Relaxed structures from a DFT study of these cases:
- off-center Cl on Al's site in Al3Ir (P63/mmc)
- the rearranged defect that began as Cl on Ir's site in Al3Ir (P63/mmc)

They can include metastable forms and reference structures, such as a clean host or a free molecule. Learned potentials proposed many of the starting structures, and made any amorphous part.

A periodic cell (Al144ClIr48), relaxed in r2SCAN:
193
Lattice="0 14.7977 0 -12.8152 -7.3988 0 0 0 15.4916" pbc="T T T"
Al -10.844 1.403 0.535
Al -6.206 8.692 0.517
Al -8.536 -2.506 0.626
Al -4.345 -1.677 0.593
Al -3.058 0.629 0.603
Al -5.829 0.924 0.551
Al -8.62 4.881 0.599
Al -4.308 4.982 0.616
Al -10.634 -6.105 0.661
Al -12.734 -2.332 0.683
Al -12.675 5.021 0.7
Al -2.222 8.442 0.679
Al -2.176 11.06 1.62
Al -8.556 0.103 1.727
Al -2.052 3.629 1.698
Al -6.429 3.641 1.822
Al -8.495 7.421 1.844
Al -6.301 11.114 1.838
Ir -10.65 -1.172 1.937
Ir -6.485 -1.216 1.916
Ir -4.247 2.492 1.914
Ir -6.424 6.103 1.922
Ir -2.11 6.117 1.927
Ir -10.677 6.247 1.915
Ir -8.468 9.891 1.919
Al -10.567 -3.62 2.015
Al -12.809 0.026 2.017
Al -0.015 0.059 2.016
Ir -12.802 2.475 1.977
Ir -8.629 2.553 1.992
Ir -4.271 9.708 2.007
Ir -2.171 13.51 2.037
Ir -12.635 -4.793 2.083
Al -10.721 3.768 2.059
Al -4.285 7.299 2.054
Al -4.318 -0.024 2.838
Al -8.469 -2.36 3.248
Al -10.629 1.224 3.216
Al -6.594 1.287 3.192
Al -2.025 1.354 3.15
Al -4.217 4.818 3.237
Al -8.506 4.976 3.239
Al -6.429 8.643 3.2
Al -4.153 12.114 3.198
Al -0.046 4.908 3.295
Al -10.633 8.657 3.278
Al -2.126 8.741 3.278
Al -0.193 12.266 3.295
Al -6.298 -1.219 4.441
Al -4.293 2.361 4.433
Al -8.516 -4.88 4.469
Al -10.693 -1.234 4.481
Al -2.212 -1.147 4.497
Al -12.752 2.44 4.513
Al -8.598 2.522 4.52
Al -10.728 6.133 4.465
Al -6.351 6.177 4.462
Al -2.162 6.214 4.483
Al -4.312 9.791 4.534
Al -12.77 -4.934 4.552
Al -4.284 0.004 5.592
Al -8.539 -0.015 5.748
Al -8.554 7.396 5.743
Al -10.678 -3.7 5.844
Al -6.416 -3.702 5.815
Ir -8.555 -2.481 5.802
Ir -12.804 -2.449 5.846
Al -12.811 0.003 5.833
Ir -10.678 1.231 5.809
Ir -6.47 1.276 5.81
Ir -2.087 1.277 5.792
Al -6.405 3.717 5.77
Al -2.14 3.724 5.754
Ir -12.803 4.92 5.843
Ir -8.55 4.94 5.805
Ir -4.272 4.953 5.794
Ir -10.677 8.63 5.832
Ir -6.42 8.622 5.795
Ir -2.133 8.623 5.845
Al -2.126 11.093 5.758
Ir -4.274 12.263 5.837
Al -0.002 14.787 5.825
Al -10.678 3.7 5.879
Al -4.276 7.4 5.878
Al -10.657 -1.214 7.126
Al -6.372 -1.217 7.084
Al -8.521 2.433 7.131
Al -4.273 2.454 7.054
Al -0.027 2.48 7.14
Al -10.689 6.186 7.125
Al -6.447 6.158 7.106
Al -2.116 6.163 7.138
Al -8.538 9.83 7.112
Al -4.246 9.892 7.148
Al -0.037 9.873 7.146
Al -2.17 13.543 7.097
Al -8.531 -2.486 8.35
Al -6.378 1.233 8.344
Al -2.17 1.201 8.302
Al -4.286 4.934 8.346
Al -6.375 8.624 8.344
Al -10.688 -6.141 8.376
Al -12.781 -2.457 8.385
Al -10.709 1.265 8.356
Al -8.571 4.912 8.354
Al -2.144 8.651 8.424
Al -4.244 12.325 8.392
Al -0.038 12.313 8.407
Ir -6.432 -1.227 9.649
Ir -2.151 -1.185 9.639
Al -8.553 0.006 9.603
Ir -4.276 2.463 9.615
Al -2.13 3.69 9.621
Al -8.542 7.401 9.637
Ir -12.795 -4.924 9.668
Al -10.666 -3.698 9.724
Al -6.412 -3.693 9.675
Ir -10.677 -1.235 9.681
Al -4.297 -0.011 9.707
Ir -12.761 2.43 9.685
Ir -8.546 2.477 9.681
Al -10.687 3.722 9.739
Al -6.403 3.694 9.653
Ir -2.132 6.136 9.687
Ir -10.665 6.182 9.676
Ir -6.413 6.155 9.659
Al -12.811 7.395 9.665
Al -4.26 7.377 9.728
Al -0.008 7.39 9.716
Ir -4.325 9.825 9.687
Ir -8.538 9.865 9.659
Al -2.137 11.09 9.921
Al -2.123 1.268 10.865
Al -8.526 -2.426 10.999
Al -10.629 1.218 10.967
Al -6.485 1.227 10.985
Al -8.488 4.933 10.986
Al -4.246 4.897 11
Al -0.034 4.937 11.023
Al -10.687 8.589 11.018
Al -6.443 8.62 10.955
Al -4.229 12.228 11.018
Al -0.129 12.316 11.05
Al -2.116 8.736 11.063
Al -8.537 -4.92 12.216
Al -10.717 -1.204 12.234
Al -6.294 -1.246 12.208
Al -4.321 2.368 12.166
Al -0.022 2.475 12.249
Al -10.674 5.984 12.208
Al -6.363 6.191 12.228
Al -2.171 6.268 12.242
Al -2.31 -1.071 12.28
Al -12.64 2.431 12.323
Al -8.583 2.509 12.278
Al -4.393 9.753 12.342
Al -2.137 11.074 12.72
Ir -2.291 1.367 13.253
Al -0.01 14.763 13.28
Al -8.493 -0.025 13.427
Al -10.621 -3.648 13.486
Ir -8.482 -2.488 13.545
Ir -4.314 -2.492 13.527
Ir -10.586 1.17 13.497
Ir -6.425 1.267 13.523
Al -6.415 3.726 13.521
Al -2.106 3.778 13.48
Ir -8.581 4.928 13.536
Ir -4.282 5.001 13.545
Al -8.636 7.378 13.47
Ir -6.536 8.554 13.477
Ir -10.72 -6.104 13.557
Ir -12.753 -2.4 13.584
Ir -12.755 4.916 13.561
Ir -2.16 8.594 13.582
Al -6.374 11.008 13.645
Al -12.789 0.077 13.677
Al -4.329 7.463 13.736
Al -10.673 3.616 13.793
Al -4.283 -0.007 13.864
Al -6.546 -1.289 14.795
Al -4.204 2.636 14.774
Al -10.709 6.256 14.832
Al -10.596 -1.157 14.875
Al -2.118 6.116 14.853
Al -6.511 6.175 14.863
Al -8.513 9.809 14.856
Al -2.113 12.602 14.929
Al -12.579 -4.651 14.974
Al -8.393 2.324 14.956
Al -0.689 10.22 14.961
Al -3.673 10.347 15.027
Cl -0.874 0.757 15.261

A periodic cell (Al143ClIr48), relaxed in r2SCAN:
192
Lattice="0 14.7977 0 -12.8152 -7.3988 0 0 0 15.4916" pbc="T T T"
Al -8.525 -2.468 0.617
Al -4.259 -2.459 0.605
Al -10.69 1.218 0.617
Al -6.415 1.25 0.617
Al -8.556 4.94 0.605
Al -4.29 4.931 0.617
Al 0 4.918 0.605
Al -6.4 8.649 0.617
Al -2.125 8.617 0.617
Al -10.813 -6.243 0.656
Al -2.002 1.156 0.656
Al 0 12.486 0.656
Ir -8.482 -4.897 1.947
Al -10.636 -3.701 1.91
Al -6.378 -3.683 1.917
Ir -2.302 -1.329 1.885
Ir -10.663 -1.231 1.938
Ir -6.418 -1.22 1.938
Al -8.543 0 1.939
Al -4.292 0.038 1.91
Ir -8.55 2.451 1.938
Ir -4.333 2.502 1.947
Ir 0 2.658 1.885
Al -10.702 3.663 1.91
Al -6.437 3.716 1.917
Al -2.179 3.698 1.91
Ir -10.513 6.07 1.885
Ir -6.397 6.179 1.938
Ir -2.152 6.168 1.938
Al -8.523 7.437 1.91
Al -4.272 7.399 1.939
Al 0 7.365 1.917
Ir -4.265 9.85 1.938
Ir 0 9.795 1.947
Al -2.113 11.062 1.91
Al -10.68 -6.166 3.241
Al -4.298 -2.482 3.228
Cl 0 0 3.168
Al -2.135 1.232 3.241
Al -8.517 4.917 3.228
Al 0 4.963 3.228
Al 0 12.333 3.241
Al -8.527 -2.47 3.253
Al -10.691 1.221 3.253
Al -6.413 1.249 3.253
Al -4.288 4.929 3.253
Al -6.402 8.648 3.253
Al -2.125 8.62 3.253
Al -8.556 -4.94 4.491
Al -2.239 -1.293 4.467
Al -10.668 -1.244 4.49
Al -6.404 -1.218 4.49
Al -8.558 2.462 4.49
Al -4.259 2.459 4.491
Al 0 2.585 4.467
Al -10.576 6.106 4.467
Al -6.411 6.181 4.49
Al -2.147 6.155 4.49
Al -4.257 9.861 4.49
Al 0 9.88 4.491
Al 0 0 5.6
Ir -10.663 -6.156 5.827
Al -10.675 -3.696 5.839
Al -6.41 -3.701 5.791
Ir -8.54 -2.463 5.813
Ir -4.278 -2.47 5.805
Al -8.543 0 5.818
Al -4.277 0.002 5.839
Ir -10.678 1.228 5.813
Ir -6.412 1.234 5.813
Ir -2.153 1.243 5.827
Al -10.678 3.694 5.839
Al -6.405 3.698 5.791
Al -2.14 3.703 5.839
Ir -8.537 4.929 5.805
Ir -4.275 4.936 5.813
Ir 0 4.94 5.805
Al -8.538 7.4 5.839
Al -4.272 7.399 5.818
Al 0 7.402 5.791
Ir -6.403 8.633 5.813
Ir -2.137 8.627 5.813
Al -2.137 11.093 5.839
Ir 0 12.312 5.827
Al -8.532 -4.926 7.128
Al -10.689 -1.224 7.127
Al -6.41 -1.246 7.127
Al -2.083 -1.203 7.099
Al 0 2.405 7.099
Al -8.531 2.47 7.127
Al -4.284 2.473 7.128
Al -10.732 6.196 7.099
Al -6.405 6.153 7.127
Al -2.127 6.174 7.127
Al -4.284 9.869 7.127
Al 0 9.851 7.128
Al -10.666 -6.158 8.366
Al -8.55 -2.461 8.367
Al -4.248 -2.453 8.353
Al -10.672 1.236 8.367
Al -6.409 1.225 8.367
Al -2.15 1.241 8.366
Al -8.567 4.946 8.353
Al -4.265 4.938 8.367
Al 0 4.906 8.353
Al -6.406 8.624 8.367
Al -2.144 8.635 8.367
Al 0 12.315 8.366
Ir -8.543 -4.932 9.687
Al -10.68 -3.698 9.686
Al -6.406 -3.699 9.672
Ir -10.679 -1.231 9.683
Ir -6.41 -1.234 9.683
Ir -2.13 -1.23 9.672
Al -8.543 0 9.691
Al -4.273 -0.001 9.686
Al 0 0 9.672
Ir -8.542 2.465 9.683
Ir -4.273 2.467 9.687
Ir 0 2.459 9.672
Al -10.678 3.699 9.686
Al -6.409 3.7 9.672
Al -2.135 3.701 9.686
Ir -10.685 6.169 9.672
Ir -6.405 6.165 9.683
Ir -2.136 6.168 9.683
Al -8.543 7.398 9.686
Al -4.272 7.399 9.691
Al 0 7.397 9.672
Ir -4.274 9.864 9.683
Ir 0 9.864 9.687
Al -2.137 11.098 9.686
Al -10.673 -6.162 10.997
Al -8.546 -2.469 11.004
Al -4.274 -2.467 10.99
Al -10.681 1.237 11.004
Al -6.404 1.233 11.004
Al -2.142 1.237 10.997
Al -8.541 4.931 10.99
Al -4.269 4.929 11.004
Al 0 4.935 10.99
Al -6.412 8.631 11.004
Al -2.134 8.636 11.004
Al 0 12.325 10.997
Al -10.689 -1.228 12.238
Al -6.407 -1.244 12.238
Al -2.131 -1.23 12.231
Al -8.534 2.473 12.238
Al 0 2.46 12.231
Al -10.684 6.169 12.231
Al -6.408 6.154 12.238
Al -2.126 6.171 12.238
Al -4.281 9.871 12.238
Al -8.539 -4.93 12.252
Al -4.276 2.469 12.252
Al 0 9.86 12.252
Ir -10.686 -6.169 13.543
Al -10.685 -3.7 13.544
Ir -4.284 -2.473 13.533
Al -8.543 0 13.547
Al -4.268 -0.004 13.544
Ir -2.129 1.229 13.543
Al -10.677 3.705 13.544
Al -2.13 3.699 13.544
Ir -8.531 4.925 13.533
Ir 0 4.947 13.533
Al -8.547 7.394 13.544
Al -4.272 7.399 13.547
Al -2.138 11.103 13.544
Ir 0 12.339 13.543
Al -6.422 -3.708 13.578
Ir -8.552 -2.465 13.557
Al 0 0 13.597
Ir -10.674 1.24 13.557
Ir -6.404 1.225 13.557
Al -6.393 3.691 13.578
Ir -4.263 4.934 13.557
Al 0 7.416 13.578
Ir -6.411 8.624 13.557
Ir -2.141 8.639 13.557
Al -8.602 -4.966 14.904
Al -10.673 -1.24 14.875
Al -6.404 -1.224 14.875
Al -2.155 -1.244 14.864
Al -4.213 2.433 14.904
Al -8.553 2.465 14.875
Al 0 2.488 14.864
Al -10.66 6.155 14.864
Al -6.411 6.175 14.875
Al -2.142 6.158 14.875
Al -4.262 9.863 14.875
Al 0 9.932 14.904

A periodic cell (Al143ClIr48), relaxed in r2SCAN:
192
Lattice="0 14.7977 0 -12.8152 -7.3988 0 0 0 15.4916" pbc="T T T"
Al -10.68 -6.166 0.632
Al -8.527 -2.47 0.62
Al -4.298 -2.482 0.645
Al -10.69 1.221 0.62
Al -6.413 1.249 0.62
Al -2.135 1.233 0.632
Al -8.517 4.917 0.645
Al -4.288 4.929 0.62
Al 0 4.963 0.645
Al -6.402 8.648 0.62
Al -2.125 8.62 0.62
Al 0 12.333 0.632
Cl 0 0 0.704
Ir -8.482 -4.897 1.926
Ir -10.663 -1.231 1.935
Ir -6.418 -1.22 1.935
Al -8.543 0 1.934
Ir -8.55 2.451 1.935
Ir -4.333 2.502 1.926
Ir -6.397 6.179 1.935
Ir -2.152 6.168 1.935
Al -4.272 7.399 1.934
Ir -4.265 9.85 1.935
Ir 0 9.795 1.926
Al -10.636 -3.701 1.963
Al -6.378 -3.683 1.956
Ir -2.302 -1.329 1.988
Al -4.292 0.038 1.963
Ir 0 2.658 1.988
Al -10.702 3.663 1.963
Al -6.437 3.716 1.956
Al -2.179 3.698 1.963
Ir -10.513 6.07 1.988
Al -8.523 7.437 1.963
Al 0 7.365 1.956
Al -2.113 11.062 1.963
Al -10.814 -6.243 3.217
Al -2.002 1.156 3.217
Al 0 12.487 3.217
Al -8.525 -2.468 3.256
Al -4.26 -2.459 3.268
Al -10.69 1.218 3.256
Al -6.415 1.25 3.256
Al -8.556 4.94 3.268
Al -4.29 4.931 3.256
Al 0 4.919 3.268
Al -6.4 8.649 3.256
Al -2.125 8.617 3.256
Al -8.602 -4.966 4.461
Al -10.673 -1.24 4.49
Al -6.404 -1.224 4.49
Al -2.155 -1.244 4.501
Al -4.213 2.433 4.461
Al -8.553 2.464 4.49
Al 0 2.488 4.501
Al -10.66 6.155 4.501
Al -6.411 6.175 4.49
Al -2.142 6.158 4.49
Al -4.262 9.863 4.49
Al 0 9.933 4.461
Ir -10.686 -6.169 5.822
Al -10.685 -3.7 5.821
Al -6.422 -3.708 5.787
Ir -8.552 -2.465 5.808
Ir -4.284 -2.473 5.831
Al -8.543 0 5.818
Al -4.268 -0.004 5.821
Al 0 0 5.768
Ir -10.674 1.24 5.808
Ir -6.404 1.225 5.808
Ir -2.129 1.229 5.822
Al -10.677 3.705 5.821
Al -6.393 3.691 5.787
Al -2.13 3.699 5.821
Ir -8.531 4.925 5.831
Ir -4.263 4.934 5.808
Ir 0 4.947 5.831
Al -8.547 7.394 5.821
Al -4.272 7.399 5.818
Al 0 7.416 5.787
Ir -6.411 8.624 5.808
Ir -2.141 8.639 5.808
Al -2.138 11.103 5.821
Ir 0 12.339 5.822
Al -8.539 -4.93 7.113
Al -10.69 -1.228 7.127
Al -6.407 -1.245 7.127
Al -2.131 -1.23 7.134
Al -8.534 2.473 7.127
Al -4.277 2.469 7.113
Al 0 2.46 7.134
Al -10.685 6.169 7.134
Al -6.408 6.154 7.127
Al -2.126 6.171 7.127
Al -4.281 9.872 7.127
Al 0 9.86 7.113
Al -10.673 -6.162 8.367
Al -8.546 -2.469 8.361
Al -4.274 -2.467 8.374
Al -10.681 1.237 8.361
Al -6.404 1.232 8.361
Al -2.142 1.237 8.367
Al -8.542 4.931 8.374
Al -4.269 4.929 8.361
Al 0 4.935 8.374
Al -6.412 8.631 8.361
Al -2.134 8.636 8.361
Al 0 12.324 8.367
Ir -8.543 -4.932 9.678
Al -10.68 -3.698 9.679
Al -6.406 -3.699 9.692
Ir -10.679 -1.231 9.682
Ir -6.41 -1.234 9.682
Ir -2.13 -1.23 9.693
Al -8.543 0 9.674
Al -4.273 -0.001 9.679
Al 0 0 9.692
Ir -8.541 2.465 9.682
Ir -4.273 2.467 9.678
Ir 0 2.459 9.693
Al -10.678 3.699 9.679
Al -6.409 3.7 9.692
Al -2.135 3.701 9.679
Ir -10.685 6.169 9.693
Ir -6.405 6.165 9.682
Ir -2.136 6.168 9.682
Al -8.543 7.398 9.679
Al -4.272 7.399 9.674
Al 0 7.397 9.692
Ir -4.274 9.864 9.682
Ir 0 9.864 9.678
Al -2.137 11.098 9.679
Al -10.666 -6.158 10.999
Al -8.55 -2.461 10.998
Al -4.249 -2.453 11.011
Al -10.672 1.236 10.998
Al -6.409 1.225 10.998
Al -2.15 1.241 10.999
Al -8.567 4.946 11.011
Al -4.266 4.938 10.998
Al 0 4.906 11.011
Al -6.406 8.624 10.998
Al -2.143 8.635 10.998
Al 0 12.316 10.999
Al -8.532 -4.926 12.237
Al -10.689 -1.225 12.237
Al -6.41 -1.245 12.237
Al -8.531 2.47 12.237
Al -4.283 2.473 12.237
Al -6.405 6.153 12.237
Al -2.127 6.174 12.237
Al -4.284 9.869 12.237
Al 0 9.852 12.237
Al -2.083 -1.203 12.265
Al 0 2.405 12.265
Al -10.732 6.196 12.265
Ir -10.663 -6.156 13.538
Al -10.675 -3.695 13.526
Al -8.543 0 13.546
Al -4.277 0.002 13.526
Ir -2.153 1.243 13.538
Al -10.678 3.694 13.526
Al -2.14 3.703 13.526
Al -8.538 7.4 13.526
Al -4.272 7.399 13.546
Al -2.137 11.093 13.526
Ir 0 12.312 13.538
Al -6.41 -3.701 13.573
Ir -8.54 -2.463 13.551
Ir -4.278 -2.47 13.559
Ir -10.678 1.228 13.551
Ir -6.412 1.235 13.551
Al -6.405 3.698 13.573
Ir -8.537 4.929 13.559
Ir -4.275 4.936 13.551
Ir 0 4.94 13.559
Al 0 7.402 13.573
Ir -6.403 8.633 13.551
Ir -2.137 8.627 13.551
Al 0 0 13.764
Al -8.556 -4.94 14.874
Al -2.239 -1.293 14.897
Al -10.668 -1.244 14.874
Al -6.404 -1.218 14.874
Al -8.558 2.462 14.874
Al -4.259 2.459 14.874
Al 0 2.585 14.897
Al -10.576 6.106 14.897
Al -6.411 6.181 14.874
Al -2.147 6.155 14.874
Al -4.257 9.861 14.874
Al 0 9.88 14.874

A periodic cell (Al143ClIr48), relaxed in r2SCAN:
192
Lattice="0 14.7977 0 -12.8152 -7.3988 0 0 0 15.4916" pbc="T T T"
Al -4.272 -2.456 0.62
Al -8.535 -2.442 0.627
Al -2.072 1.13 0.613
Al -6.396 1.221 0.62
Al -10.599 1.256 0.586
Al -0.032 4.808 0.608
Al -8.56 4.921 0.613
Al -4.284 4.93 0.623
Al -10.763 8.566 0.637
Al -6.395 8.618 0.622
Al -2.206 8.674 0.591
Al 0 12.376 0.659
Al 0.001 7.429 1.309
Ir -0.075 2.317 1.632
Al -10.71 -3.714 1.861
Al -6.43 -3.702 1.927
Ir -6.399 -1.237 1.93
Ir -8.526 2.456 1.917
Ir -4.328 2.484 1.917
Al -6.421 3.711 1.914
Al -2.151 3.652 1.895
Ir -10.599 6.092 1.913
Ir -6.393 6.173 1.93
Al -8.533 7.403 1.912
Ir -4.311 9.848 1.919
Ir -2.192 13.501 1.896
Ir -8.573 -4.923 1.95
Ir -10.658 -1.225 1.966
Al -8.533 0.001 1.992
Al -4.251 0.022 1.97
Al -10.671 3.664 1.963
Ir -2.128 6.131 1.991
Al -4.253 7.388 1.984
Ir -0.013 9.905 1.965
Al -2.163 11.069 1.958
Al -12.799 7.327 2.273
Al -4.296 -2.48 3.249
Al -10.815 1.179 3.219
Al -8.509 4.918 3.246
Al -1.989 8.557 3.232
Al -8.587 -2.506 3.256
Al -12.805 -1.821 3.319
Al -6.397 1.255 3.259
Al -1.974 1.268 3.309
Al -4.249 4.889 3.252
Al -10.667 8.493 3.319
Al -6.421 8.644 3.264
Al -0.011 12.318 3.282
Cl -12.244 -4.022 3.69
Al -8.606 -4.967 4.509
Al -6.438 -1.232 4.483
Al -2.163 -1.212 4.451
Al -8.592 2.431 4.471
Al -4.201 2.418 4.476
Al -12.813 2.534 4.513
Al -10.635 6.094 4.489
Al -6.362 6.164 4.487
Al -4.224 9.829 4.47
Al -10.596 -1.18 4.573
Al -2.204 6.162 4.578
Al -12.789 -7.201 5.162
Al -2.04 3.696 5.749
Al -10.76 -3.709 5.82
Ir -8.585 -2.483 5.816
Ir -4.336 -2.488 5.795
Al -4.299 -0.036 5.833
Ir -6.42 1.204 5.808
Ir -2.23 1.225 5.837
Ir -10.656 1.285 5.808
Al -6.367 3.66 5.752
Ir -12.807 4.948 5.818
Ir -8.478 4.889 5.796
Ir -4.245 4.922 5.814
Al -8.489 7.341 5.824
Al -0.002 7.517 5.803
Ir -6.378 8.609 5.813
Ir -2.15 8.701 5.81
Al -6.444 11.07 5.762
Al -2.157 11.163 5.825
Al -8.548 -0.003 5.881
Al -10.657 3.738 5.864
Al -4.251 7.4 5.881
Ir -10.542 8.59 5.866
Ir -0.021 5.151 5.997
Al -12.811 -5.046 6.881
Al -6.411 -1.275 7.124
Al -1.982 -1.118 7.073
Al -8.505 2.49 7.114
Al -4.242 2.476 7.106
Al -6.395 6.115 7.125
Al -10.818 6.282 7.099
Al -8.547 9.842 7.131
Al -4.294 9.9 7.111
Al -0.011 9.91 7.138
Al -10.743 -1.214 7.192
Al -2.085 6.168 7.194
Al -2.109 1.287 8.348
Al -8.603 4.961 8.334
Al -4.205 12.368 8.33
Al -10.699 -6.112 8.365
Al -12.814 -2.559 8.411
Al -8.565 -2.471 8.37
Al -6.394 1.225 8.35
Al -10.661 1.267 8.362
Al -12.814 4.936 8.373
Al -4.254 4.93 8.372
Al -6.395 8.616 8.357
Al -2.157 8.654 8.364
Ir -12.812 -4.943 9.638
Al -12.812 7.393 9.648
Ir -8.541 -4.922 9.697
Al -10.68 -3.696 9.72
Al -6.406 -3.687 9.655
Ir -10.671 -1.226 9.742
Ir -6.402 -1.225 9.677
Al -12.813 -0.004 9.672
Al -8.537 0.006 9.681
Al -4.262 0.006 9.663
Ir -8.538 2.472 9.677
Ir -4.272 2.475 9.678
Al -10.678 3.698 9.699
Al -6.406 3.712 9.658
Al -2.133 3.703 9.703
Ir -10.681 6.159 9.679
Ir -6.409 6.175 9.678
Ir -2.141 6.175 9.744
Al -8.548 7.405 9.667
Al -4.274 7.405 9.696
Ir -4.274 9.872 9.677
Ir 0.001 9.86 9.696
Al -2.135 11.098 9.692
Ir -2.128 13.562 9.663
Al -4.287 -2.472 10.978
Al -8.567 -2.447 11.02
Al -10.673 1.225 10.999
Al -6.402 1.241 10.988
Al -2.141 1.216 10.968
Al -12.813 4.903 11.015
Al -8.527 4.929 10.982
Al -4.243 4.95 11.017
Al -0.005 4.968 11.01
Al -10.672 8.609 10.984
Al -6.419 8.644 10.997
Al -2.138 8.629 11.001
Al -8.55 -4.935 12.248
Al -6.409 -1.234 12.231
Al -2.146 -1.236 12.216
Al -8.549 2.457 12.229
Al -4.268 2.46 12.232
Al -0.005 2.472 12.17
Al -10.67 6.156 12.23
Al -6.403 6.164 12.233
Al -4.269 9.857 12.231
Al -10.75 -1.188 12.3
Al -12.812 2.373 12.284
Al -2.071 6.215 12.302
Al -10.68 -3.707 13.545
Ir -4.284 -2.472 13.541
Al -4.274 -0.009 13.545
Ir -6.408 1.22 13.545
Ir -2.143 1.214 13.506
Ir -10.631 1.258 13.535
Al -10.681 3.702 13.546
Al -6.402 3.686 13.54
Al -2.147 3.698 13.537
Ir -8.535 4.928 13.543
Ir -0.003 4.893 13.529
Ir -10.676 8.613 13.524
Ir -2.188 8.658 13.539
Al -6.418 11.088 13.547
Al -2.133 11.1 13.536
Al -0.002 14.785 13.523
Ir -8.541 -2.485 13.57
Al -8.545 -0.02 13.561
Ir -4.287 4.921 13.56
Al -8.542 7.391 13.55
Al -4.278 7.385 13.568
Ir -6.413 8.625 13.556
Ir 0 12.338 13.563
Al -0.004 7.413 13.955
Al -0.018 2.419 14.737
Al -8.576 -4.953 14.895
Al -10.707 -1.247 14.926
Al -6.404 -1.239 14.869
Al -4.237 2.446 14.876
Al -12.812 2.495 14.926
Al -8.512 2.468 14.853
Al -10.677 6.146 14.865
Al -6.415 6.152 14.87
Al -2.127 6.163 14.933
Al -4.298 9.883 14.855
Al -2.138 13.527 14.851
